Crystal, System, Theory, Remark, log10 of the ZPE-corrected forward rate constant in s⁻¹ at 125 °C, log10 of the ZPE-corrected forward rate constant in s⁻¹ at 400 °C, log10 of the ZPE-corrected reverse rate constant in s⁻¹ at 125 °C, log10 of the ZPE-corrected reverse rate constant in s⁻¹ at 400 °C
O vacancy near the SiO₂/4H-SiC interface on the polar basal-plane faces, "2.6 Å into the amorphous SiO2 from interface 2, the C face, (000-1), of 4H-SiC against SiO2, total charge 0, reaction: Si-Si + H2 → Si-H + H-Si", r²SCAN + transition-state theory with a kT/h prefactor, one path at one site in one model; not checked against measurements, -13.3, -2.4, -27.6, -10.8
V_O near the interfaces of a HfO₂/SiO₂ bilayer on Si(110), "0.5 Å into the amorphous SiO2 from interface 1, the upper (110) face of Si against SiO2, total charge 0, reaction: Si-Si + H2O → Si-OH + H-Si", HSE06 + transition-state theory with a kT/h prefactor, "one path at one site in one model; more than one step, with one saddle converged; not checked against measurements", -24.5, -9.0, -33.7, -14.4